Calculated properties

When an ordered monolayer of the thiol C12H10S (R-SH → RS* + ½ H2, R = biphenyl-4-yl) on bare Ni(111) substrate (surface density 3.85 molecules per nm², 2 in each cell) is calculated with rev-vdW-DF2 (remark: not checked against measurements; uncertain by about 0.2 μB), the change in the ferromagnetic slab's spin moment on coating is -0.5 μB per molecule.
We ran r²SCAN+rVV10 on Ru(EtCp)2 adsorbed on Ge(100)-(2×1), with one OH and one H on each dimer, and every OH on the same side of the row (molecular adsorption, coverage 0.78 nm⁻²) and found that its net Bader charge on the adsorbate is 0.04 e and its vacuum level shift on adsorption is -0.42 eV.
We ran HSE06-D3//r²SCAN+rVV10 on NH₂ on AlN(101̄0) (F on every top Al, H on every top N, one each) (molecular adsorption, coverage 1.08 nm⁻²) (remark: not checked against measurements) and found that its adsorption energy (negative if bound) is -0.56 eV.
When the gas-phase protolysis Ru(Me-amd)2(CO)2 + HN(CH3)2 → Ru(N(CH3)2)(Me-amd)(CO)2 + HMe-amd (HMe-amd: N,N'-dimethylacetamidine, Me-amd: N,N'-dimethylacetamidinate) is calculated with PBE0-D3(BJ)//ωB97X-D3(BJ) (remark: the same calculation in ωB97M-V missed its lab check on activation energies; the saddle lies below the separated products), the activation enthalpy at 298 K (from separated reactants, singlet path) is -37.5 kJ/mol.
We ran RPBE//rev-vdW-DF2 on the reaction AlH3(N(CH3)3)* → AlH2(N(CH3)3)* + H* on Al/Cu-terminated θ-CuAl2(101) (remark: a bond is so stretched that an adsorbate may be little more than its pieces; the path may not begin at the reactant's pose; it probably has a faster way to split) and found that its activation barrier from the adsorbed reactant is 0.21 eV.
We ran rev-vdW-DF2 on Al(CH3)3 adsorbed on Al/Sc-terminated Al3Sc(111) precovered with 8.6 CH3 per nm² (1.16 nm² cell) (remark: this method missed its lab check on clean surfaces) and found that its adsorption energy (negative if bound) is -0.61 eV.
When W segregated at the Σ7 (321)[1̄11] symmetric tilt grain boundary in fcc Ir (most stable site, solute coverage of 1 atom per 0.83 nm²) is calculated with r2SCAN, the shortest W-Ir distance from the solute is 2.60 Å, the Bader charge of the W solute is 1.36 e and the Voronoi volume of the W solute is 13.9 Å³.
When the intermediate in the aqueous cleavage of the Si-O bond of Si(OH)3-OPO(OH)2 (a cluster model of phosphosilicate glass) by HF with HCl (3 further explicit waters, etchant at 1 mol/L, its parts already together, associative path; at this point: adduct) is calculated with ωB97M-V/SMD//B3LYP-D4, the Si-O Wiberg bond order (bond to the leaving group) is 0.46, the intrinsic atomic orbital charge on the central Si is 1.94 e, the intrinsic atomic orbital charge on the leaving O is -0.97 e and the Si-F Wiberg bond order (new bond) is 0.52.
We ran TASK on substitutional silicon (Si_Hf) near the interface in an amorphous HfO₂-on-InGaZnO₄ stack, both layers amorphous (2.6 Å from interface 1 on the amorphous HfO₂ side) (remark: one site in one model; a metastable level in HSE06; the same calculation in HSE06 missed its lab check) and found that its transition level above valence band of amorphous InGaZnO4 (+1/0) is 0.81 eV.
We ran r2SCAN on scandium incorporated on the lithium sublattice (Sc_Li) in ferroelectric LiNbO₃ and found that its Bader charge of the Sc atom (defect charge +2) is 2.11 e.
When AlH(CH₃)₂* dissociation to Al(CH₃)₂* and H* on the Al/Rh-terminated RhAl(110) surface at a preadsorbed Cl coverage of 5.9 nm⁻² (A = 1.01 nm²) is calculated with rev-vdW-DF2 (remark: the layer rearranges into a higher form than its reference, and a lower one may exist), the Al-H distance in the transition state (breaking bond) is 2.79 Å, the magnitude of the transition state's imaginary frequency (rigid slab) is 24 cm-1, the net Bader charge on the adsorbate in the transition state is 0.77 e and the zero-point correction to the forward barrier is -0.05 eV.
We ran r²SCAN+rVV10 on the etch step Cl2(g) → Cl (on 1 As) + Cl (on 1 In) (Cl2 breaking its Cl-Cl bond) on bare InAs(110) (1.57 nm² cell) (remark: not checked against measurements; no saddle was found) and found that its activation barrier (from the start of the path) is 0.00 eV.
When Ta/N co-doped BaZrO₃ perovskite (1 Ta replacing Zr and 1 N replacing O per 8 f.u.) (stress-free P4 structure, lowest-energy arrangement identified) is calculated with r²SCAN+rVV10 (remark: not checked against measurements; its symmetry isn't settled), the largest displacement of O from its ideal site is 0.07 Å and the largest displacement of N from its ideal site is 0.08 Å.
When the tin silicate model compound Si(OH)₃-OSn(OH)₃ undergoing Si–O cleavage by HF in aqueous medium (associative attack at 1 molar etchant, with 3 more water molecules included explicitly) is calculated with r²SCAN-D4/SMD//B3LYP-D4 (remark: this method missed its lab check; includes the metal's uptake of water; the metal may hold too few waters; forms with a further bridge, which can be much lower, were left out), the Gibbs energy of the product complex relative to the separated reactants (25 °C) is -53.5 kJ/mol.
When brittle cleavage along a (100) sheet of Li solutes occupying Mo lattice sites in Mo [#229] (Li areal density 2.52 nm⁻², i.e. 1 per 4 in-plane primitive cells, uncharged cell, interlayer spacing 1.58 Å at the cut) is calculated with r2SCAN (remark: not checked against measurements; r2SCAN probably overstates the clean faces' magnetism), the relaxed work of separation (both faces together) is 5.77 J/m².
When zirconium diffusion by exchange with a vacancy in RuAl [#221] (starting from Zr_Ru + V_Ru, lowest-energy pair with Zr moved to the Al site) is calculated with r2SCAN (remark: this method missed its lab check; an upper bound), the activation energy of diffusion at a fixed vacancy concentration is 2.11 eV.
When the oxygen–oxygen complex (O_N–O_N) in h-BN (at the measured lattice, charge +1, spin 1/2, about Cs symmetry, nucleus: N with 3 B at 1.45 Å, 3.88 Å from the atom with the most spin, mean of 2 alike) is calculated with HSE06, the principal ¹⁴N hyperfine value (smallest in size) is 0.59 MHz, the principal ¹⁴N hyperfine value (middle in size) is 0.60 MHz, the principal ¹⁴N hyperfine value (largest in size) is 1.15 MHz and the core-polarization part of the isotropic ¹⁴N hyperfine coupling is -0.04 MHz.
When interstitial silver near the interface between amorphous Al₂O₃ and the underlying amorphous InGa₃Zn₂O₈ (1.5 Å past interface 2 into the amorphous InGa₃Zn₂O₈, for q = +3 bound to 4 O, for q = +1 bound to 3 O + 1 Zn) is calculated with r2SCAN (remark: one site in one model; includes a wider rearrangement of the stack; the defect moves or rebonds away from this site; not converged with the cell's size), the effective correlation energy U (charge +2) is -0.02 eV.
We ran r²SCAN+rVV10 on the reaction H(surface) + 1/2 Br2(g) → Br(surface) + 1/2 H2(g) on H-terminated 4H-SiC(0001̄) (one H per top C) with 6.1 H per nm² replaced by Br (cell area 0.98 nm²) (remark: this method missed its lab check on metals; on the hexagonally stacked one of this polytype's two terraces) and found that its mean reaction energy (from zero up to this coverage) is 0.28 eV.
When an O atom (bonded to 3 In and 1 Zn; 2.73 Å from the defect) at an O vacancy holding two H (charge 0; as two H on metals; the missing O was bonded to 1 In and 2 Ga; nearest metals Ga at 2.0 Å, In at 2.1 Å, Ga at 2.5 Å, In at 3.0 Å and Ga at 3.4 Å) in amorphous oxide with a metal composition of In:Ga:Zn = 2:3:1 is calculated with LAK on r²SCAN geometries (remark: such values missed their lab check; a learned potential made the glass), the quadrupole coupling C_Q of ¹⁷O is -1.56 MHz.
We ran PBEsol on HSE06 geometries on the silicon–silicon complex (Si_Hf–Si_Hf) in HfZrO₄ [#7] (polar orthorhombic phase, Hf and Zr in alternate (001) planes, charge -1, spin 1/2, about C1 symmetry, nucleus: Zr with 8 O at 2.15 to 2.62 Å, with the most spin) (remark: hardly checked against measurements for such a metal; this charge is never the stable one; much of the isotropic part may be the PAW potential's error; the isotropic part is numerically unsure by about 3 MHz; the orbital term is left out, and may be large; the isotropic part lacks core polarization) and found that its isotropic ⁹¹Zr hyperfine coupling a is 73.8 MHz.
When a free-standing (100) film of 6 cation layers cut from polar orthorhombic (Pca21) ZrO2 (polar axis c, 1×2 cell, bare, doped with 1 La for Zr and 1 F for O per 51 Å² cell, dopants in the outermost cation layer) is calculated with r²SCAN+rVV10 (remark: not checked against measurements; the doped film is only metastable), the shortest distance from La to F is 2.51 Å and the mean change in the bond vectors far from the dopants is 0.01 Å.
We ran TASK on r²SCAN geometries on InN (P63mc) with O on 6.25% of the N sites (2.0×10²¹ cm⁻³) (periodic array of neutral dopants, at the undoped r2SCAN lattice, no spin-orbit coupling) (remark: not checked against measurements) and found that its dopant scattering potential for electrons (rms matrix element times cell volume, between states 0.55 Å⁻¹ apart and 1.44 eV from the band edge) is 39 eV Å³.
We ran rev-vdW-DF2//r²SCAN+rVV10 on the reaction S(g) → S(surface) on initially clean TiN(100) after adsorption of 5.6 S atoms per nm² (cell area 0.71 nm²) (remark: not checked against measurements; a rebuilt layer, which a real surface needn't reach) and found that its mean reaction energy (from zero up to this coverage) is -3.76 eV.